Calculated properties

A Ga atom (bonded to 4 O; 3.52 Å from the defect) at interstitial H (charge -1; as H on metal; nearest metals In at 1.8 Å, In at 2.8 Å, Zn at 3.1 Å, Ga at 3.1 Å and Zn at 3.3 Å) in amorphous InGaZnO₄ generated with a cooling rate of 270 K/ps was studied in HSE06 on r2SCAN geometries (remark: such values missed their lab check; a learned potential made the glass; usually not the lowest form at this charge; the sign means little, as η is near 1), where its ⁷¹Ga NMR quadrupolar coupling parameter C_Q equals 16.1 MHz. Within r2SCAN + a Boltzmann size-effect model, CsCl-type MgAu (J ⟂ [001] within the (110) surface plane, single crystal, Fuchs-Sondheimer-type diffuse surfaces with p = 0) (remark: not checked against measurements; its bulk resistivity comes from a calculation that missed its lab check) is found to have an electrical resistivity at T = 295 K for a square cross-section interconnect line with 5 nm width of 25.9 μΩ·cm, an electrical resistivity at T = 295 K for a square cross-section interconnect line with 10 nm width of 15.5 μΩ·cm and an electrical resistivity at T = 295 K for a square cross-section interconnect line with 20 nm width of 10.3 μΩ·cm. Within PBE0-D3(BJ)//ωB97X-D3(BJ), gaseous Ni(EtCp)2 (name: bis(ethylcyclopentadienyl)nickel) (remark: the singlet is spin-contaminated, so the true gap is probably about twice this) is found to have a singlet energy relative to the triplet (without ZPE) of 0.40 eV. Within DFT (LDA), polar Pca2₁ Hf₀.₅Zr₀.₅O₂ containing Sc on 6.25% of cation sites together with compensating O-site vacancies on 1.56% of O sites ((001) film with εxx = εyy = +2% in the film plane, one quasirandom Hf₁₅Zr₁₅Sc₂O₆₃ supercell, monodomain, index 1 for the long axis, index 3 for the polarization direction relative to fluorite) (remark: not checked against measurements) is found to have a second-order elastic constant C44 of 81 GPa, a second-order elastic constant C55 of 77 GPa and a second-order elastic constant C66 of 107 GPa. Within detailed balance with unit sticking on r2SCAN+rVV10//rev-vdW-DF2, SiClF₃ adsorbed on Ru/Si-terminated CsCl-type RuSi(110) (remark: the same calculation in rev-vdW-DF2 missed its lab check on binding energies) is found to have a common logarithm of the desorption rate coefficient k_des in s⁻¹ at 200 °C of 12.6, a common logarithm of the desorption rate coefficient k_des in s⁻¹ at 300 °C of 13.1 and a common logarithm of the desorption rate coefficient k_des in s⁻¹ at 400 °C of 13.3. Mo-site Ti in the (112)[1-10] symmetric tilt GB of MoSi₂ (C11b) (segregant areal density 4.89 nm^-2) was studied in PBEsol + Landauer transport (remark: the same calculation in r2SCAN missed its lab check on pure metals' clean boundaries; may not be converged; sensitive to the cell, as the crystal has few channels), where its excess specific resistance relative to the clean boundary equals 17.5 fΩ m², its AR equals 31.2 fΩ m², its mean reflection coefficient for electrons equals 81.8 % and its ballistic Landauer conductance per unit area equals 0.02624 ×10¹⁵ S/m². Ti(NMe2)4 adsorbed on Si(100)-(2×1), with one Cl on each dimer atom (coverage 0.85 per nm², intact) was studied in RPBE-D3//r2SCAN+rVV10 (remark: not checked against measurements; the gap nearly closes, so it's sensitive to the cell and method), where its adsorption energy E_ads (negative = exothermic) equals -0.54 eV. RhO(MeCp) adsorbed on Rh(111) was studied in rev-vdW-DF2, where its sum of net atomic Bader charges over the adsorbate equals -0.26 e, its Δφ on adsorption at 1.01 nm² per adsorbate equals -1.24 eV and its highest-frequency harmonic mode of the adsorbate equals 3151 cm^-1. the gas-phase dissociation Ru(tBu-dad)⁺ → Ru + tBu-dad⁺ (tBu-dad: 1,4-di-tert-butyl-1,4-diazabutadiene) was studied in ωB97M-V//ωB97X-D3(BJ) (remark: not checked against measurements; an atom's spin-orbit lowering may be too small), where its energy change on dissociation at 0 K equals 5.46 eV. an added Al atom in hydrogenated amorphous silicon carbide with 42% H (SiC:H) (averaged over cells with only the lowest-energy site of each counted) was studied in r2SCAN+rVV10 on r2SCAN geometries (remark: not checked against measurements; the glass is a bond-switching model), where its (0/+) defect level above the top of the valence band equals 1.25 eV. Mo(CO)6 adsorbed on a full inhibitor layer of thiophene (bound by thiophene → C4H4S*; 2.7 per nm²), less one molecule per cell, on bare W(110) (1.48 nm² cell, gas at 10 Pa) was studied in transition-state theory on rev-vdW-DF2//r2SCAN+rVV10 (remark: not checked against measurements; with estimated vibrations), where its log10 of the equilibrium fractional coverage by the intact molecule at 250 °C, ignoring reactions equals -8.9. Within HISS, the F–vacancy complex (Fᵢ–V_Si) in zincblende Si₀.₅Ge₀.₅ (ordered compound, not a random alloy, M_tot(q = +1) = 0 μB, M_tot(q = 0) = 1 μB) (remark: the same atoms are lower as another defect; this method missed its lab check) is found to have a (0/+) defect level above the top of the valence band of 0.36 eV and a (0/+) defect level below the bottom of the conduction band of 0.99 eV. Within DFT-r2SCAN, Cl_O in amorphous Ga-Zn oxide (Ga:Zn = 1:2) (fourfold O site in the pristine host, with Ga at 1.89 Å and Zn at 1.96, 2.01 and 2.02 Å) (remark: a learned potential made the glass; not checked against measurements; one site in one model; in a larger cell the conduction band may take its electrons; the ion has left its site, so it's more like an interstitial near a neutral vacancy; includes a lasting rearrangement of the glass) is found to have a (-/+) defect level below the bottom of the conduction band of -0.65 eV. Within rev-vdW-DF2//r2SCAN+rVV10, the etch step *Hf + *OH + HF(g) + H2O(g) → *Hf-F + H2O(g) + H2O(g) (HF turning OH into H2O, with H2O as the proton's relay) on aminated monoclinic HfO₂(001) surface carrying 3.8 μ-NH₂ and 3.8 μ-OH groups per nm² (in-plane supercell area: 1.06 nm2) (remark: not checked against measurements; a barrierless path may exist; the surface is metastable, as it has a lower form) is found to have an energy barrier from the adsorbed state of 0.08 eV and an energy of the TS referenced to the separated reactants of -0.94 eV. A surface Zr atom (bonded to 6 O and H; 1.3 Å below the adsorbate-free surface's top heavy atom) beside intact adsorbed HfCp(NMe2)3 on bare, unpassivated (-111) surface of the monoclinic polymorph of ZrO₂ (adsorbed at a surface density of 0.75 × 10¹⁴ per cm²) was studied in r2SCAN ΔSCF on r2SCAN+rVV10 geometries (remark: its lab check passed, but had no case like this; less sure, as electrons probably drifted into a level that the hole pulls down; less sure for a transition metal in a compound), where its XPS chemical shift of Zr 3d5/2 from the substrate component equals 0.16 eV and its relaxation contribution to the Zr 3d5/2 chemical shift with respect to the substrate peak equals -0.11 eV. an unsupported 8-cation-layer Hf₀.₅Zr₀.₅O₂ (112) slab cleaved from the tetragonal P42/nmc phase (2 H₂O adsorbed on each side of the slab per 37 Å² cell, Hf and Zr on alternating planes, indexed to a 3.6 × 3.6 × 5.2 Å bulk cell) was studied in r2SCAN+rVV10 (remark: not checked against measurements; it may have no barrier to the lower form; only metastable), where its CN_eff (cation layer 1 from the surface, two-face average) equals 6.4, its CN_eff (cation layer 2 from the surface, two-face average) equals 6.2, its CN_eff (cation layer 3 from the surface, two-face average) equals 7.4 and its CN_eff (cation layer 4 from the surface, two-face average) equals 6.7. Within ωB97X-D3(BJ), gaseous Zr(NH2)(NMe2)2⁺ (singlet, cation of: amidobis(dimethylamido)zirconium) is found to have a shortest centre–ligand Zr–N bond distance of 1.974 angstrom, a maximum Zr–N distance (central atom to ligand) of 2.008 angstrom, a smallest angle between two Zr–N bonds at the same Zr atom of 118 degrees and a largest ∠N–Zr–N of 122 degrees. Within RPBE on rescaled r2SCAN geometries, cleavage through a sheet of Ag on Al sites in the (111) plane of Al in Fm-3m (3.63 Ag per nm² or 1 per 4 primitive cells of the plane, neutral cell, cut between atomic planes 2.30 Å apart) (remark: not checked against measurements) is found to have a change in unrelaxed cleavage energy per Ag atom with respect to the pristine crystal of -0.32 eV, a critical stress σc for rigid cleavage, estimated at the r²SCAN peak-stress opening of 9.76 GPa and an estimated change in peak cohesive stress (σ_max − σ_max,pure)/σ_max,pure at the r2SCAN peak-traction opening of -9.7 %. Within ωB97M-V/SMD//B3LYP-D4, aqueous acid attack by H₃O⁺ on cluster-modeled Ta₂O₅ (TaO(OH)₂-OTaO(OH)₂) with hydrolytic Ta-O bond rupture (6 extra explicit H2O, [etchant] = 1 M, hydrolysis pathway) (remark: this method missed its lab check; the change with temperature is unreliable; the metal has fewer neighbors than in many solids, so may react far more easily than its film; the metal may hold too few waters; ωB97M-V's barriers on metals are below measured ones; forms with a further bridge, which can be much lower, were left out) is found to have a free energy of activation ΔG_act (80 °C, max. rise from reactants or any prior minimum) of 105.8 kJ mol⁻¹, a log10 k (Eyring, per bond, k in s⁻¹, 80 °C, 1 M etchant) of -2.8, a free energy of activation ΔG_act (160 °C, max. rise from reactants or any prior minimum) of 108.3 kJ mol⁻¹ and a log10 k (Eyring, per bond, k in s⁻¹, 160 °C, 1 M etchant) of -0.1. Within transition-state theory on optB88-vdW//r2SCAN+rVV10, the reaction [C4H9S]* + MoCl5 → Cl* + [C4H9S]MoCl4 at a full inhibitor layer of butanethiol (bound by BuSH + OH* → C4H9S* + H2O; 3.1 per nm²) on amorphous Ta2O5 with 4.7 OH per nm² (1.27 nm² cell, gas at 10 Pa) (remark: not checked against measurements; a higher saddle may lie on the way; from a constrained structure, not a true saddle; one patch of a glass that a learned potential made; other bonds change too; the products lie above the transition state; the slab has a lower form; with estimated vibrations) is found to have a log10 of the reaction probability per surface collision at 400 °C of 0.0. Ge–H bond cleavage in the germanium cluster model Ge(GeH₃)₂F-H by OH⁻ in aqueous solution (associative attack at 1 molar etchant, with 3 more water molecules included explicitly) was studied in LC-ωPBE-D3(BJ)/SMD//B3LYP-D4 (remark: this method missed its lab check), where its Gibbs free energy of association of the separated reactants into the reactant complex at 25 °C equals 36.3 kJ mol⁻¹, its ΔG_TS1 vs. isolated reactants (Ge–O bond making plus 2 H transfers, T = 25 °C) equals 39.9 kJ mol⁻¹, its G_rel of the 1st intermediate (adduct, T = 25 °C, referenced to separated reactants) equals -0.4 kJ mol⁻¹, its ΔG(IM2) relative to isolated reactants (bond cleaved, new group on central atom, T = 25 °C) equals 94.7 kJ mol⁻¹, its Gibbs energy ΔG of transition state 3 (hydrogen transfer step) with respect to infinitely separated reactants at 25 °C equals 97.1 kJ mol⁻¹ and its Gibbs free energy of the product complex relative to the separated reactants at 25 °C equals -19.8 kJ mol⁻¹. CH₃CCH₂ adsorbed on the Ni/Si-terminated NiSi(111) surface was studied in optB88-vdW//rev-vdW-DF2 (remark: the same calculation in rev-vdW-DF2 missed its lab check), where its formation energy relative to CH₄(g) and H₂(g) equals 1.35 eV. Within rev-vdW-DF2//r2SCAN+rVV10, p-toluidine adsorbed on amorphous SiO2 with 4.1 OH per nm² (1.45 nm² cell) (remark: not checked against measurements; one patch of a glass that a learned potential made; the slab has a lower form) is found to have an adsorption energy of the intact molecule, negative when bound of -1.10 eV. MoOF4 adsorbed on Cu2O(100) with 5.6 bridging OH per nm² (a model of copper's native oxide) (1.43 nm² cell) was studied in transition-state theory on r2SCAN+rVV10 (remark: not checked against measurements; an electron probably moves on adsorption), where its Arrhenius desorption activation energy of the intact molecule at 250 °C equals 1.68 eV, its log10 A (s⁻¹), molecular desorption, 250 °C equals 17.1, its decadic logarithm of the molecular desorption rate constant in s⁻¹ at 150 °C equals -2.9, its decadic logarithm of the molecular desorption rate constant in s⁻¹ at 250 °C equals 0.9, its decadic logarithm of the molecular desorption rate constant in s⁻¹ at 350 °C equals 3.5 and its decadic logarithm of the molecular desorption rate constant in s⁻¹ at 450 °C equals 5.4.